{"compound": "AlN", "space_group": "P42/mnm", "system": "Ti on Al's site, in the growth that favours it most", "method": "r2SCAN with HSE06 band edges", "formation energy with Fermi level in mid gap [eV]": 0.91}
{"compound": "HfZrO4", "space_group": "Cmmm", "system": "W on Zr's site, in the growth that favours it most", "method": "r2SCAN with HSE06 band edges", "remark": "further charges may be stable", "formation energy with Fermi level in mid gap [eV]": -0.59}
{"compound": "triclinic WSb₂O₆", "space_group": "P1̄, triclinic", "system": "point defect W(Sb), 2i, frac. coords. 0.38 0.92 0.33, growth conditions minimizing the defect's E_form", "method": "r2SCAN with HSE06 band edges", "remark": "further charges may be stable", "formation energy with Fermi level in mid gap [eV]": -0.07}
{"compound": "Mg2CdO3", "space_group": "P-3m1", "system": "Fe on Mg's site, in the growth that favours it most", "method": "r2SCAN with HSE06 band edges", "formation energy with Fermi level in mid gap [eV]": -0.67}
{"compound": "monoclinic V₂BaTeO₈", "space_group": "P2₁/c, monoclinic", "system": "point defect F(O), Wyckoff 4e, fractional coordinates (0.37, 0.54, 0.95), defect formation energy minimized over allowed chemical potentials", "method": "r2SCAN with HSE06 band edges", "remark": "further charges may be stable", "formation energy with Fermi level in mid gap [eV]": 0.53}
{"compound": "cubic barium difluoride", "space_group": "Fm3̄m, cubic", "system": "point defect Baᵢ, growth conditions giving the lowest defect formation energy", "method": "r2SCAN with HSE06 band edges", "remark": "further charges may be stable", "formation energy with Fermi level in mid gap [eV]": -2.43}
{"compound": "tetragonal Cu₂BaO₂", "space_group": "I4₁/amd, tetragonal", "system": "point defect La(Ba), growth conditions giving the lowest defect formation energy", "method": "r2SCAN with HSE06 band edges", "remark": "further charges may be stable", "formation energy with Fermi level in mid gap [eV]": 1.33}
{"compound": "rhombohedral SnCdF₆", "space_group": "R3̄, rhombohedral", "system": "point defect Nb(Sn), growth conditions giving the lowest defect formation energy", "method": "r2SCAN with HSE06 band edges", "remark": "further charges may be stable", "formation energy with Fermi level in mid gap [eV]": -1.53}
{"compound": "Cu3POSe3", "space_group": "Cm", "system": "F on O's site, in the growth that favours it most", "method": "r2SCAN with HSE06 band edges", "formation energy with Fermi level in mid gap [eV]": 0.38}
{"compound": "tetragonal Li₈N₂Te", "space_group": "I4₁md, tetragonal", "system": "point defect O(N), growth conditions giving the lowest defect formation energy", "method": "r2SCAN with HSE06 band edges", "formation energy with Fermi level in mid gap [eV]": 0.70}
{"compound": "monoclinic yttrium orthoniobate", "system": "point defect Fe(Nb), growth conditions giving the lowest defect formation energy", "method": "r2SCAN with HSE06 band edges", "formation energy with Fermi level in mid gap [eV]": 0.84}
{"compound": "monoclinic Sr₆SeS₅", "space_group": "C2/m, monoclinic", "system": "point defect Seᵢ, growth conditions giving the lowest defect formation energy", "method": "r2SCAN+rVV10 with HSE06 band edges", "formation energy with Fermi level in mid gap [eV]": 1.62}
{"compound": "tetragonal AlInSb₂", "space_group": "P4̄m2, tetragonal", "system": "point defect Alᵢ, growth conditions giving the lowest defect formation energy", "method": "r2SCAN+rVV10 with HSE06 band edges", "remark": "further charges may be stable", "formation energy with Fermi level in mid gap [eV]": 1.87}
{"compound": "β-Li3PO4", "space_group": "Pmn21", "system": "Mn on Li's site, site 4b at 0.25 0.33 0.5, in the growth that favours it most", "method": "r2SCAN with HSE06 band edges", "remark": "further charges may be stable", "formation energy with Fermi level in mid gap [eV]": 0.74}
{"compound": "tetragonal zirconium(IV) oxide", "system": "point defect Mn(Zr), growth conditions giving the lowest defect formation energy", "method": "r2SCAN with HSE06 band edges", "formation energy with Fermi level in mid gap [eV]": 1.16}
{"compound": "rhombohedral WY₆O₁₂", "space_group": "R3̄, rhombohedral", "system": "point defect Nb(W), growth conditions giving the lowest defect formation energy", "method": "r2SCAN with HSE06 band edges", "formation energy with Fermi level in mid gap [eV]": -0.26}